4H-silicon carbide [P63mc, #186], H interstitial defect complexed with Si-site Mg, 4H polytype, charge 0, spin 1/2, on the quasi-cubic site of Si, about C1 symmetry, nucleus: C with 4 Si at 1.88 to 1.90 Å, 2.84 Å from the atom with the most spin; r2SCAN on HSE06 geometries (remark: in a test radical the isotropic part was over 25% off the all-electron value); carbon-13 contact hyperfine coupling: 17.8 MHz; ¹³C anisotropic hyperfine parameter b (A∥ = a + 2b): 10.5 MHz